Simulation summary

Task: estimate the r2SCAN on HSE06 geometries result for an As–vacancy defect pair (As_N–V_Ga) in gallium mononitride (charge -2, spin 1/2, about Cs symmetry, nucleus: Ga with 3 N at 1.94 to 1.97 Å and 1 As at 2.37 Å, 2.37 Å from the atom with the most spin) (remark: the isotropic part lacks core polarization; in a test radical the isotropic part was over 25% off the all-electron value).
Answer: isotropic hyperfine parameter a(⁶⁹Ga) 71.0 MHz and anisotropic part (A∥ − a_iso)/2 of the ⁶⁹Ga hyperfine interaction 9.79 MHz

Q: What does RPBE give for C diffusing along the Σ11 (113)[1-10] STGB of fcc Rh (remark: the same calculation in r2SCAN missed its lab check)?
A: The activation energy for migration of interstitial C along [1-10] is 1.11 eV and the activation energy for migration of interstitial C along [33-2] is 1.23 eV.

Task: estimate the PBE0-D3(BJ) result for gaseous NF2Cl.
Answer: molecular dipole 0.65 D, ε_HOMO -9.29 eV, computed frontier orbital energy gap 7.13 eV, ZPE correction to the electronic energy 23.8 kJ/mol, standard absolute molar entropy, 298 K 282 J/(mol K) and harmonic frequency of the strongest IR band 908 1/cm

Q: What does r2SCAN on HSE06 geometries give for a F–vacancy defect pair (F_O–V_Si) in quartz (silicon(IV) oxide) (P3221) (charge -2, spin 1/2, about C1 symmetry, nucleus: O with 1 Si at 1.60 Å, with the most spin) (remark: HSE06, which gave the structure, may spread the hole too far)?
A: The nuclear quadrupole coupling constant of ¹⁷O is -9.52 MHz and the atomic spin population (Voronoi partitioning) is 0.615 electrons.

Q: What does DD-RSH-CAM give for interstitial O in h-BN (P63/mmc) (remark: a further charge may be stable; a lower state may be missing; this method missed its lab check)?
A: The highest thermodynamically stable charge state is 0.00 e and the lowest charge state that is stable is -2 e.

Q: What does hybrid DFT (HSE06) give for the Li interstitial (Li_i) in 4H-carborundum (remark: a lower state may be missing; this method missed its lab check)?
A: The highest thermodynamically stable charge state is 1 e and the lowest charge state that is stable is 0.00 e.

Task: estimate the rev-vdW-DF2 result for the reaction Ir(acac)3* → Ir(acac)2* + acac* on Ir(111) precovered with 1.9 acac per nm² (1.61 nm² cell, acac: acetylacetonate) (remark: the barrier may be too high, as the path starts above the reactants' lowest state; DFT didn't follow the whole path).
Answer: Ir–O distance in the transition state, breaking bond 2.03 Å, imaginary frequency of the transition state (magnitude, rigid slab) 38 1/cm, net Bader charge of the adsorbate at the transition state -0.28 e and zero-point energy correction to the forward activation energy -0.01 eV

Q: What does HSE06 on r2SCAN geometries give for an In atom (neighbours O at 2.12, 2.12, 2.13, 2.21 and 2.21 Å; nearest metal In at 3.15 Å; 2.12 Å from the defect) at an O vacancy (charge +1; the missing O was bonded to 2 In and 1 Ga; nearest metals In at 1.8 Å, In at 2.1 Å, Ga at 2.6 Å, Ga at 3.2 Å and Ga at 3.4 Å) in amorphous oxide of In and Ga in the atomic ratio 2:1 (remark: not checked against measurements; a learned potential made the glass; this method's Ga and In couplings were 30 to 70% too small in two measured radicals; the isotropic part lacks core polarization; this form is never the stable one in HSE06)?
A: The isotropic hyperfine interaction with the indium-115 nucleus is 445 MHz, the principal value of A(¹¹⁵In) with the smallest magnitude is 410 MHz, the ¹¹⁵In hyperfine interaction along the principal axis of second-strongest coupling is 414 MHz and the largest-magnitude principal value of the ¹¹⁵In hyperfine tensor is 511 MHz.

Q: What does a collision-limit estimate on ωB97M-V//PBE0-D3(BJ) give for the gas-phase reaction Ge(NMe2)3(OH) → Ge(NMe2)2(OH) + NMe2 (remark: not checked against measurements)?
A: The log10 k∞ (s⁻¹), upper bound, 200 °C is -13.5, the log10 k∞ (s⁻¹), upper bound, 300 °C is -7.6 and the log10 k∞ (s⁻¹), upper bound, 400 °C is -3.4.

Task: estimate the HSE06 on r2SCAN+rVV10 geometries result for wurtzite-structure Al0.75Sc0.25N with 12.5% of its cation sites occupied by Lu (unstressed, one Al30Sc12Lu6N48 SQS, uniform polarity inversion across the flat-layer hexagonal state).
Answer: computed VBM–CBM gap (at the transition state) 2.80 eV

Q: What does rev-vdW-DF2//r2SCAN+rVV10 give for the reaction SiH3Cl(g) → SiH2Cl* + H* (dissociative adsorption) at two neighbouring rebonded atoms at a step's foot (bare Si and bare Si) on clean Si(001)-(2×1) terraces separated by rebonded SB steps (4.73 nm² supercell) (remark: r2SCAN+rVV10 missed its lab check on barriers; a structure isn't fully relaxed; its electronic state is in doubt; the steps were kept buckled, though a level form with spins is lower in some methods)?
A: The backward reaction barrier is 1.89 eV.

Q: What does rev-vdW-DF2//r2SCAN+rVV10 give for the reaction Mo(CO)6 → Mo(CO)5* + CO* at a full inhibitor layer of trimethoxy(phenyl)silane (bound by SiPh(OMe)3 → SiC9H13O3* + ½ H2; 1.3 per nm²) on clean (110) facet of Mo (surface cell area 1.54 nm²) (remark: not checked against measurements)?
A: The reaction energy to the adsorbed products, relative to the separated reactants is -3.31 eV.

Task: estimate the RPBE//rev-vdW-DF2 result for dissociation of adsorbed SiFI2 into adsorbed SiI2 and an adsorbed F atom on Si-terminated PtSi(011) (axes b < a < c).
Answer: ETS − EIS, with the adsorbed reactant as initial state 0.98 eV

Q: What does ωB97M-V//PBE0-D3(BJ) give for gaseous V(iBu)Cl3?
A: The ground-state spin multiplicity (2S+1) is 2.

Task: estimate the B2GP-PLYP-D3(BJ)//ωB97X-D3(BJ) result for the electron-induced heterolytic cleavage ReBr5 → ReBr4⁺ + Br⁻ in the gas phase (remark: not checked against measurements).
Answer: thermochemical threshold at 0 K 6.65 eV

Task: estimate the CCSD(T) with measured sublimation enthalpies and rev-vdW-DF2's formation energy of the solid result for the reaction 2 RuCp2(g) + 6 SiH3Cl(g) → Ru2Si3(s) + 3 SiCl2(g) + 10 C2H2(g) + 9 H2(g).
Answer: enthalpy change of the reaction at 298 K 19.74 eV

Task: estimate the rev-vdW-DF2 result for the reaction Ru(CH3C(O)CC(CH3)O)(acac)(CO)2* → Ru(acac)(CO)2* + CH3C(O)CC(CH3)O* on Al-terminated RuAl(100) (acac: acetylacetonate) (remark: this method missed its lab check; a bond is so stretched that an adsorbate may be little more than its pieces; the barrier may be too low, as DFT didn't follow the whole path).
Answer: ETS − EIS, with the adsorbed reactant as initial state 0.48 eV

Q: What does HSE06 on r2SCAN geometries give for a Ga atom (bonded to 4 O at 1.82 to 1.84 Å) in amorphous 2:2:1 indium-gallium-zinc oxide (pristine structure from quench run 4) (remark: such values missed their lab check; a learned potential made the glass)?
A: The ⁷¹Ga quadrupole coupling constant (C_Q) is -16.1 MHz.

Task: estimate the RPBE//rev-vdW-DF2 result for BHCl2 adsorbed on W(110) (remark: the same calculation in rev-vdW-DF2 missed its lab check on binding energies).
Answer: harmonic free energy of adsorption at 10 Pa and 200 °C -0.19 eV, harmonic free energy of adsorption at 10 Pa and 300 °C 0.08 eV and harmonic free energy of adsorption at 10 Pa and 400 °C 0.34 eV

Task: estimate the DFT (r2SCAN) result for an O atom (bonded to 3 In and 1 Ga; 2.70 Å from the defect) at an O vacancy holding one H (charge -1; as H on metal; the missing O was bonded to 3 In and 1 Ga; nearest metals Ga at 1.6 Å, In at 2.3 Å, In at 2.6 Å, In at 3.0 Å and In at 3.6 Å) in amorphous oxide of In and Ga in the atomic ratio 3:1 (remark: such values missed their lab check; a learned potential made the glass; it may ionize in a larger cell; metals trap two of the electrons, and in HSE06 such forms are almost never as stable as charge +1).
Answer: ¹⁷O quadrupole coupling constant (C_Q) 3.24 MHz and asymmetry parameter of the nuclear quadrupole interaction 0.38

Q: What does RPBE-D3//r2SCAN+rVV10 give for NH3 adsorbed on zinc-blende ZnS(110), with one H2S for each top Zn, a third of them split into SH and H (adsorbed as the whole molecule, 0.82 per square nanometre) (remark: not checked against measurements; the surface is metastable, as it has a lower form; at best metastable, as a reacted form is lower in r2SCAN+rVV10)?
A: The energy of adsorption, negative when adsorption is favorable is -0.47 eV.

Task: estimate the DFT (r2SCAN) result for an O atom (bonded to 3 Zn; to 4 Zn without the defect; 1.79 Å from the defect) at an O vacancy (charge +2; the missing O was bonded to 1 Ga and 2 Zn; nearest metals Zn at 1.9 Å, Ga at 2.1 Å, Zn at 2.6 Å, Zn at 2.8 Å and Zn at 3.3 Å) in non-crystalline InGaZnO4 (remark: not checked against measurements; a learned potential made the glass; without the cell's charged background, about 0.2 eV higher per unit of positive charge; with the core hole its sign may differ).
Answer: initial-state chemical shift of the O 1s binding energy from its mean in the defect-free film -0.41 eV and initial-state O 1s core-level binding energy shift relative to the same atom in the defect-free structure -0.17 eV

Task: estimate the r2SCAN+rVV10 result for monoclinic (P21/c) ZrO2 with Gd on 6.25% of the cation sites and Nb on 6.25% of the cation sites (stress-free, one quasi-random Zr28Gd2Nb2O64 cell) (remark: not checked against measurements; 4f levels left out).
Answer: computed VBM–CBM gap (counting any defect levels) 3.54 eV

Task: estimate the harmonic transition-state theory on optB88-vdW//rev-vdW-DF2 result for the reaction CHCHC* → CHC* + CH* on Si/Ti-terminated C54-TiSi2(131) (axes a < b < c) (remark: the same calculation in rev-vdW-DF2 missed its lab check on barriers).
Answer: log10 of the forward rate constant in s⁻¹ at 200 °C 1.1, log10 of the forward rate constant in s⁻¹ at 300 °C 3.2, log10 of the forward rate constant in s⁻¹ at 400 °C 4.7 and log10 of the reverse rate constant in s⁻¹ at 300 °C, per site at unit coverages 3.5

Task: estimate the r2SCAN+rVV10 result for atomic Cl adsorbed on fluorinated MgO(111), with 13.1 bridging F per nm² (coverage of 1.09 nm⁻²) (remark: not checked against measurements).
Answer: energy of adsorption, negative when adsorption is favorable -0.16 eV and adsorption energy E_ads, with ½ E(Cl2) as the adsorbate reference 1.15 eV

Task: estimate the DFT (r2SCAN) result for the H interstitial (H_i) in β-trisilicon tetranitride.
Answer: Bader charge of the H atom in charge state +1 0.45 e and Bader charge of the H atom in charge state -1 -0.80 e

Q: What does ωB97X-D3(BJ) give for gaseous Ti(SiCl3)F3?
A: The μ_tot is 0.76 D.

Q: What does ωB97M-V//ωB97X-D3(BJ) give for the gas-phase dissociative ionization e⁻ + BCpCl2 → BCl2⁺ + Cp + 2 e⁻ (remark: not checked against measurements)?
A: The thermochemical threshold at 0 K is 10.89 eV.

Task: estimate the DFT (r2SCAN) result for an O atom (bonded to 3 In and 1 Ga; 3.28 Å from the defect) at interstitial H (charge +1; as a hydroxyl; nearest metals In at 2.4 Å, In at 2.8 Å, In at 2.8 Å, In at 2.9 Å and Ga at 3.0 Å) in amorphous In-Ga-Zn oxide (In:Ga:Zn = 4:1:1) (remark: not checked against measurements; a learned potential made the glass; without the cell's charged background, about 0.2 eV higher per unit of positive charge; with the core hole its sign may differ).
Answer: initial-state chemical shift of the O 1s binding energy from its mean in the defect-free film 0.61 eV and initial-state O 1s core-level binding energy shift relative to the same atom in the defect-free structure 0.01 eV

Task: estimate the DFT (r2SCAN) result for the asymmetric 46.8° grain boundary (1 -12 8)/(14 -3 2) (Σ19) in fluorite CoSi2 (remark: a lower structure may exist; may depend on the cell's size).
Answer: Vxs/A 0.19 Å, smallest distance between two Si atoms 2.28 Å, shortest silicon-cobalt distance 2.17 Å and smallest distance between two Co atoms 2.56 Å

Task: estimate the RPBE//rev-vdW-DF2 result for the reaction CCHCHCH(C)O* → CCHCHCHO* + C* on Ru(10-11) (remark: not checked against measurements).
Answer: reaction energy E_rxn, non-interacting separate adsorbates -1.09 eV

Q: What does r2SCAN + T-matrix and Boltzmann transport give for a F-on-O substitution (F_O) in m-hafnium dioxide (single-mode relaxation-time approximation at 300 K, 1×10²⁰ defects per cm³ of charge +1 on 3-coordinated O sites, excluding scattering by free carriers) (remark: this method missed its lab check on dopants that give free carriers; the defect's scattering is probably a little low; the host's anharmonic force constants fit less well than usual)?
A: The ν at 50% cumulative κL is 2.3 THz and the phonon MFP Λ at κ_cum/κL = 50% is 42 nm.